| crystal | system | theory | remark | ¹⁷O quadrupole coupling constant (C_Q) [MHz] |
|---|---|---|---|---|
| a-InGaZnO4 obtained at a quenching rate of 3 K ps⁻¹ | O atom (bonded to 3 In and 1 Zn; 2.94 Å from the defect) at an O vacancy holding two H (charge 0; as two H on metals; the missing O was bonded to 3 In and 1 Zn; nearest metals Zn at 1.9 Å, In at 2.2 Å, In at 2.2 Å, In at 2.3 Å and Ga at 3.1 Å) | HSE06 on r2SCAN geometries | such values missed their lab check; a learned potential made the glass | 2.16 |